monoclinic ZrO$_2$, complex of a Nb-for-Zr substitution and a Mg-for-Zr substitution (Nb$_{Zr}$–Mg$_{Zr}$), -2 charge state, S = 1/2, symmetry close to C1 by r2SCAN on HSE06 geometries → net spin on all the Mg atoms 0.00 electrons, net spin on all the Nb atoms 0.72 electrons, net spin on all the O atoms 0.19 electrons, net spin on all the Zr atoms 0.09 electrons
MgO, Ti-for-Mg substitution (Ti$_{Mg}$), Q = 0, S = 1, pseudo-C2h symmetry by PBEsol on HSE06 geometries → net spin on all the Mg atoms 0.10 electrons, net spin on all the O atoms 0.30 electrons, net spin on all the Ti atoms 1.60 electrons